formula, system, theory, remark, result
the reaction chd* → cyclo[CH2CHCHCHCHCH]* + H* on Rh(100), "chd: 1,3-cyclohexadiene", optB88-vdW//rev-vdW-DF2, the same calculation in rev-vdW-DF2 missed its lab check, activation barrier from the adsorbed reactant 0.25 eV; energy of the transition state relative to the gas-phase reactant -2.33 eV
reaction Sc(Me-amd)3* → Sc(Me-amd)2* + Me-amd* on Al/Sc-terminated Al3Sc(111) precovered with 2.0 Me-amd per nm², "2.03 nm² cell, Me-amd: N,N'-dimethylacetamidinate", RPBE//rev-vdW-DF2, "the layer rearranges into a higher form than its reference, and a lower one may exist; the reactant is unbound in this method, so this means little", activation barrier from the adsorbed reactant 3.11 eV
the reaction Ir(MeCp)(chd)* → Ir(cyclo[CH2CHCHCHCHCH])(MeCp)* + H* on Ir(211) precovered with 7.7 O per nm², "1.82 nm² cell, chd: 1,3-cyclohexadiene", RPBE//rev-vdW-DF2, "an adsorbate's ring lies on the surface, and has nearly left its metal; an adsorbed state may be short-lived; the barrier may be far too high, as the path may not begin at the reactant's lowest pose; the reactant is unbound in this method, so this means little", activation barrier from the adsorbed reactant 2.39 eV
Hf(NH)Cl* dissociation into HfCl* and NH* on the Hf/N-terminated HfN(100) surface, -, r²SCAN+rVV10//rev-vdW-DF2, the same calculation in rev-vdW-DF2 missed its lab check, activation barrier from the adsorbed reactant 2.68 eV
Al(CH₃)₂ClF* dissociation into Al(CH₃)ClF* and CH₃* on the Al/Ru-terminated RuAl(110) surface, -, r²SCAN+rVV10//rev-vdW-DF2, "the same calculation in rev-vdW-DF2 missed its lab check; an adsorbate has partly split; the barrier may be too low, as DFT didn't follow the whole path; the slab's lower magnetic state isn't used", activation barrier from the adsorbed reactant 0.23 eV
decomposition of surface-bound SiH₃OC(CH₃)(CHC(CH₃)(O)) to adsorbed acetylacetonate and adsorbed SiH₃ on ruthenium (101̄1), acac: acetylacetonate, optB88-vdW//rev-vdW-DF2, "the same calculation in rev-vdW-DF2 missed its lab check; a lower, chelated state may have been missed; the path may rise further; it probably has a faster way to split; only an estimate, as no saddle converged; the top lies below the separated reactants or products", activation barrier from the adsorbed reactant -0.01 eV
Si(CH₃)₂(CHCH₂)* → Si(CH₃)₂* + CH₂CH* on the Al/Cu-terminated θ-CuAl₂(101) surface, -, RPBE//rev-vdW-DF2, -, activation barrier from the adsorbed reactant 0.38 eV
*Al(CH₂CHCH₂)I₂ → *Al(CH₂CHCH₂)I + *I on NiAl(100) (Al-terminated), -, r²SCAN+rVV10//rev-vdW-DF2, the same calculation in rev-vdW-DF2 missed its lab check, activation barrier from the adsorbed reactant 0.08 eV; energy of the transition state relative to the gas-phase reactant -3.86 eV
MoO₂I₂* dissociation to MoOI₂* + O* on Zn/Mo(110) with 14.3 Zn atoms/nm², 1.12 nm² surface supercell, rev-vdW-DF2, this method missed its lab check on clean surfaces' barriers; an adsorbed state may be short-lived; it may split as it lands; DFT didn't follow the whole path, activation barrier from the adsorbed reactant 1.24 eV
dissociation of HCN* into CH* and N* on the Si-terminated NbSi₂(101̄2) surface precovered with 3.9 Si atoms/nm², 1.53 nm² surface supercell, optB88-vdW//rev-vdW-DF2, the same calculation in rev-vdW-DF2 missed its lab check on clean surfaces' barriers; the search may have missed a lower arrangement of the layer, activation barrier from the adsorbed reactant 1.12 eV; energy of the transition state relative to the gas-phase reactant -0.49 eV
CH₃CH(CH₃)NC(CH₂)NCH(CH₃)CH₃(ads) → CH₃CH(CH₃)NC(CH)NCH(CH₃)CH₃(ads) + H(ads) on CoSi₂(110) with mixed Co/Si termination, -, r²SCAN+rVV10//rev-vdW-DF2, the same calculation in rev-vdW-DF2 missed its lab check, activation barrier from the adsorbed reactant 0.70 eV
the reaction Ni(acac)2* → Ni(acac)* + acac* on Ni/Si-terminated NiSi(010) (axes b < a < c), acac: acetylacetonate, optB88-vdW//rev-vdW-DF2, "the same calculation in rev-vdW-DF2 missed its lab check; the surface itself rearranges; the barrier may be far too high, as the path may not begin at the reactant's lowest pose", activation barrier from the adsorbed reactant 0.47 eV; energy of the transition state relative to the gas-phase reactant -3.27 eV
reaction CH₃Cl* → CH₃* + Cl* on Al-terminated D023-ZrAl₃(110), -, r²SCAN+rVV10//rev-vdW-DF2, the same calculation in rev-vdW-DF2 missed its lab check, activation barrier from the adsorbed reactant 0.31 eV; energy of the transition state relative to the gas-phase reactant -0.07 eV
reaction Co(tmeda)Cl2* → Co(CH3N(CH2)CH2CH2N(CH3)CH3)Cl2* + H* on Co/Si-terminated CoSi(100) precovered with 3.8 I per nm², "1.56 nm² cell, tmeda: tetramethylethylenediamine", r²SCAN+rVV10//rev-vdW-DF2, "the same calculation in rev-vdW-DF2 missed its lab check on clean surfaces' barriers; the energy of spin polarization is rev-vdW-DF2's; the search may have missed a lower arrangement of the layer; the slab's lower magnetic state isn't used; may be off by tenths of an eV, from the treatment of spin", activation barrier from the adsorbed reactant 1.36 eV
reaction tmeda* → CH3N(CH2)CH2CH2N(CH3)CH3* + H* on Al-terminated Ni2Al3(10-11), tmeda: tetramethylethylenediamine, optB88-vdW//rev-vdW-DF2, the same calculation in rev-vdW-DF2 missed its lab check, activation barrier from the adsorbed reactant 1.31 eV; energy of the transition state relative to the gas-phase reactant -0.40 eV
elementary step MoO(OH)Cl₂* → MoOCl₂* + OH* over Mo/Si-terminated MoSi₂(110) (tetragonal phase), -, r²SCAN+rVV10//rev-vdW-DF2, the same calculation in rev-vdW-DF2 missed its lab check, activation barrier from the adsorbed reactant 0.69 eV
"CH₃N(CH₂)CH₃* → CH₃N(CH₂)CH₂* + H* step on the (001) face of Al/Cu-terminated η2-CuAl, indexed with b < c < a", -, RPBE//rev-vdW-DF2, -, activation barrier from the adsorbed reactant 1.55 eV
the reaction SiCl2I2* → SiCl2I* + I* on Si-terminated Mo5Si3(110), -, RPBE//rev-vdW-DF2, "DFT didn't follow the whole path; the reactant is unbound in this method, so this means little", activation barrier from the adsorbed reactant 0.19 eV